DFT results

At the DFT (PBEsol) level, cobalt metal (P63/mmc, no. 194) (under a constant hydrostatic pressure of 4 GPa, in shear on (0001) along [1-100], other stresses relaxed, stress and strain counted from the hydrostatic state) shows a normal strain εn across the shear plane at γ = 14% of 0.6 %.
At the harmonic transition-state theory on rev-vdW-DF2 level, the reaction Hf(N(CH3)2)(NH2)(Cp)* → Hf(N(CH3)2)(Cp)* + NH2* on Hf/N-terminated HfN(100) (remark: this method missed its lab check on barriers) shows a 200 °C forward rate constant, log10(k/s⁻¹) of 1.6, a 300 °C forward rate constant, log10(k/s⁻¹) of 3.7, a 400 °C forward rate constant, log10(k/s⁻¹) of 5.1 and a log10 of the reverse rate coefficient in s⁻¹ per surface site at 300 °C, for unit coverages of the reacting species of 7.9.
According to hybrid DFT (HSE06), interstitial Si near the interface of Si4O5N2 on Si(001) (1.6 Å into the Si from interface 1, bonded to 1 N + 1 O + 1 Si at charge +2, bonded to 2 Si at charge -1) (remark: one site in one model; a metastable level; the defect moves or rebonds away from this site; its depth differs with its charge; this method missed its lab check) has a (+2/+1) charge transition level above the Si VBM of 0.58 eV, an EC − Et (+2/+1, Si) of 0.55 eV, a Fermi level above the amorphous Si4O5N2 VBM at which charge states +2 and +1 have equal formation energy of 3.07 eV and a trap level (+2/+1) below EC of a-Si4O5N2 of 2.93 eV.
According to HSE06 ΔSCF on r2SCAN+rVV10 geometries, a surface Ti atom (bonded to 5 O, and to Cl of the adsorbate; 0.9 Å below the adsorbate-free surface's top heavy atom) beside reacted MoO2Cl2 (split into ClMoO2 (on O and Ti) and Cl (on Ti)) on TiO2(110) (rutile, clean surface) (coverage 0.87 per nm²) (remark: its lab check passed, but had no case like this; other products may be lower; less sure, as electrons probably drifted into a level that the hole pulls down; less sure for a transition metal in a compound) has a Ti 2p3/2 binding energy shift relative to the substrate peak of 0.13 eV.
At the DFT (r2SCAN) level, Ca-doped GaSb (F-43m, 5.5×10²⁰ cm⁻³, 3.12% of Ga sites substituted) (periodic array of neutral dopants, at the undoped r2SCAN+rVV10 lattice, site symmetry 3m) (remark: not checked against measurements; another form is close in energy, and other methods may prefer it) shows a SOC-induced change in E_VBM − EF (undoped host, rigid-band approximation, same hole concentration) of 0.173 eV.
According to transition-state theory on r2SCAN+rVV10, the etch step Cl2(g) → Cl (near the surface, with no covalent bond to it) + Cl (on the site's own Si), with the surface's Si-Cl parted, which frees Cl, where Cl isn't free, but shares its unpaired electron with Cl, 2.6 Å away (the first reaction of Cl2 near the Si-N back bond (to *N) of (*N)2(*NH)SiCl) on β-Si3N4(0001) with 6.0 Cl and 6.0 NH per nm² (1.50 nm² cell) (remark: this method missed its lab check on barriers; a spin crossing wasn't calculated; another bond may react more easily; its electronic state is in doubt) has a log10 of the pseudo-first-order rate constant in s⁻¹ per free site, from the gas at 1 Torr and 25 °C of -47.2, a log10 of the pseudo-first-order rate constant in s⁻¹ per free site, from the gas at 1 Torr and 250 °C of -25.7, a log10 of the pseudo-first-order rate constant in s⁻¹ per free site, from the gas at 1 Torr and 600 °C of -14.2, a log10 of the unimolecular rate constant in s⁻¹ at 25 °C, adsorbed state to transition state of -40.8 and a log10 of the unimolecular rate constant in s⁻¹ at 250 °C, adsorbed state to transition state of -18.2.
At the LC-ωPBE-D3(BJ)/SMD//B3LYP-D4 level, Si–N bond cleavage by H3PO4 together with H3O⁺ in the silicon nitride cluster model Si(NHSiH3)(NH2)2-NH2 in aqueous solution (3 further explicit waters, etchant at 1 mol/L, its parts already together, associative path) (remark: this method missed its lab check) shows a reactant-complex free energy at 25 °C, referenced to the free reactants of -44.1 kJ mol⁻¹, a ΔG of TS1 for Si-O bond formation at 25 °C with respect to the separate reactants of -30.8 kJ mol⁻¹, a Gibbs free energy at 25 °C of adduct intermediate Int1 referenced to the infinitely separated reactants of -102.3 kJ mol⁻¹, a G(INT2, adduct) − G(separated reactants) at 25 °C of -106.1 kJ mol⁻¹, a Gibbs free energy of TS2 (Si–N bond cleavage) relative to the separated reactants at 25 °C of -64.0 kJ mol⁻¹ and a relative free energy of the product complex (PC) at 25 °C, with the sum of the isolated reactants set to zero of -169.5 kJ mol⁻¹.
At the r2SCAN with HSE06 band edges level, the O(As) defect in ordered AlSb0.125As0.875 (F-43m, no. 216) (an ordered alloy, on the 24g site with 4 Al neighbours at a mean 2.47 Å, with the pure elements as reservoirs) (remark: not checked against measurements) shows a ΔHf (EF = E_VBM + Eg/2) of -1.56 eV and a stable charge state q at midgap EF of 1 e.
According to r2SCAN+rVV10//rev-vdW-DF2, the reaction Al(acac)(CH3)* → Al(acac)* + CH3* on Al/Cu-terminated η2-CuAl(001) (axes b < c < a) (acac: acetylacetonate) (remark: the same calculation in rev-vdW-DF2 missed its lab check; the barrier may be too low, as DFT didn't follow the whole path; a much lower path may exist) has an activation energy (Ea) relative to the adsorbed reactant state of 1.84 eV.
At the DFT (r2SCAN) level, a periodically ordered alloy containing 1 Al_Cu per 16 Cu lattice sites in copper (Fm-3m, no. 225) (neutral Cu15Al cell of symmetry Im-3m, in tension along [110], other stresses relaxed) shows a strain perpendicular to both the pulling direction and [001] at 8.1% axial extension of 2.3 %, a strain perpendicular to both the pulling direction and [001] at 8.8% axial extension of 2.6 % and a strain perpendicular to both the pulling direction and [001] at 10% axial extension of 3.6 %.
At the rev-vdW-DF2 level, solid Co(C6H12N3S2)3 (C6H12N3S2 has SMILES CN(C)C(=S)N=C([S-])N(C)C) (molecular crystal, space group Pca21, 4 formula units per primitive cell) (remark: this method missed its lab check on differences between like compounds; melting and decomposition are ignored; this method overstates metal-organics' vapor pressures, on average over tenfold; a very soft mode may overstate the entropy and pressure; this functional's sublimation energies depend on the pseudopotentials) shows a log₁₀[p_vap(300 °C)/Pa] of 0.2.
According to HSE06 on r2SCAN geometries, an O atom (bonded to 2 In and 2 Zn; 2.86 Å from the defect) at interstitial H (charge -1; as H on metal; nearest metals In at 1.8 Å, Zn at 2.5 Å, Zn at 2.6 Å, Zn at 2.7 Å and Zn at 3.2 Å) in amorphous In-Zn oxide (In:Zn = 1:3) (remark: such values missed their lab check; a learned potential made the glass; usually not the lowest form at this charge) has a C_Q (e²qQ/h) of ¹⁷O of -2.56 MHz.
At the r2SCAN ΔSCF on r2SCAN+rVV10 geometries level, an F atom (bonded to 2 Ga of the surface) of reacted SiF4 (split into F3Si (on Ga and O) and F (on Ga)) on bare β-Ga2O3(010) (coverage 0.73 per nm²) (remark: not checked against measurements; the surface is metastable, as it has a lower form; other products may be lower) shows a F 1s BE shift (reference: F attached to Si in SiF4 vapor) of -3.13 eV, an initial-state contribution to the F 1s core-level shift relative to F bonded to Si in gas-phase SiF4 of -0.48 eV and a final-state term of ΔBE(F 1s) vs. gas-phase SiF4 (reference F bonded to Si) of -2.65 eV.
According to r2SCAN+rVV10//rev-vdW-DF2, the reaction Ti(N(CH3)2)2Cl2* → Ti(N(CH3)2)Cl2* + N(CH3)2* on Si-terminated C54-TiSi2(111) precovered with 17.6 Ti per nm² (1.36 nm² cell) (remark: the same calculation in rev-vdW-DF2 missed its lab check on clean surfaces' barriers; the program warned about an electronic state) has an Ea,app (from the gas-phase reactant) of -4.54 eV and a difference in gas-referenced transition-state energy between the covered and clean surfaces (covered − clean) of -3.02 eV.
At the r2SCAN+rVV10 level, the reaction O-H* + (O)2Zr(NEtMe)2* → (O)3Zr(NEtMe)* + HNEtMe (later ligand exchange; following O-H* + Zr(NEtMe)4 → O-Zr(NEtMe)3* + HNEtMe and then O-H* + O-Zr(NEtMe)3* → (O)2Zr(NEtMe)2* + HNEtMe; the grafted Zr is bonded to two O of the surface) on amorphous SiO2 with 4.1 OH per nm² (1.45 nm² cell) (remark: one patch of a glass that a learned potential made) shows a highest occupied level of the slab relative to the vacuum level before the reaction of -5.57 eV and a lowest unoccupied energy level of the starting slab with respect to vacuum of -1.64 eV.
According to DFT (r2SCAN), an In atom (bonded to 5 O; to 6 O without the defect; 2.00 Å from the defect) at an O vacancy (charge +2; the missing O was bonded to 2 In and 1 Ga; nearest metals In at 2.0 Å, Ga at 2.1 Å, Ga at 2.5 Å, In at 2.7 Å and Ga at 3.3 Å) in amorphous InGaZnO4 generated with a cooling rate of 3 K/ps (remark: not checked against measurements; a learned potential made the glass; without the cell's charged background, about 0.2 eV higher per unit of positive charge; with the core hole its sign may differ) has an In 1s XPS binding energy shift (initial-state approximation) referenced to the mean of all In sites in the defect-free film of 0.60 eV and a defect-induced initial-state shift in the In 1s binding energy of the same atom of 0.26 eV.